Calculated properties

magnesium cyanamide (MgCN2) (#166)
functional: PET-OMat-S (machine-learned potential)
mean lattice thermal conductivity at 300 K: 18.08 W/(m K)
mean lattice thermal conductivity at 300 K with a single isotope of each element: 18.53 W/(m K)

Ba3BPO3 (#194)
functional: GGA-PBEsol
remark: doubtful: two programs disagree under PBEsol
lattice thermal conductivity along the c axis at 300 K: 1.355 W/(m K)
mean lattice thermal conductivity at 300 K with a single isotope of each element: 1.609 W/(m K)

B7N4P3 (#119)
functional: HSE
calculated band gap: 1.62 eV

half-Heusler HfIrBi
functional: r2SCAN+rVV10
volume: 21.8 Å³ per atom

InGa3Sb3As (Pm)
functional: r²SCAN
remark: doubtful: the gap is so narrow that the bands may be inverted
hole mass (harmonic mean over directions): 0.062 m_e

ordered ScSe0.5S0.5 (#166)
functional: GGA-PBEsol
volume: 18.3 Å³ per atom

ordered Cd0.4Hg0.6S0.6Se0.4 (#44), +1.2% biaxial strain in the (001) plane
functional: r²SCAN
volume: 27.3 Å³ per atom

K3Ta2BiO9 (P-3m1), +1.5% biaxial strain in the (0001) plane
functional: HSE
calculated band gap: 2.89 eV

HgIn4Sb4Se (#160), on the lattice of HgIn4As4Se
functional: GGA-PBEsol
calculated band gap: 0.00 eV

ordered Mg0.5Cd0.5O (#166)
functional: DFT-LDA
remark: doubtful: it includes the strain energy of another functional's geometry
formation energy: -2.09 eV per atom

ordered CaHf0.5Zr0.5O3 (#12)
functional: GGA-PBEsol
mean electron effective mass: 0.73 electron masses

MgPb5SSe5 (#10)
functional: PET-OMat-S (machine-learned potential)
volume: 28.0 Å³ per atom

germanium (Ge) (#63)
functional: r²SCAN
calculated band gap: 0.41 eV

CaCdSi (#129), on the lattice of CaMgSi
functional: r²SCAN
calculated band gap: 0.00 eV

Li2ZnSnS2Se2 (#5)
functional: GGA-PBEsol
shear modulus (Hill average): 16.92 GPa
Young's modulus (Hill average): 44.65 GPa
highest zone-centre vibration of the computed cell: 389.8 cm⁻¹
Poisson's ratio (Hill average): 0.320
longitudinal speed of sound in a polycrystal: 4.039 km/s
transverse speed of sound in a polycrystal: 2.080 km/s

lithium zinc bromide (Li2ZnBr4) (#111)
functional: GGA-PBEsol
formation energy: -1.37 eV per atom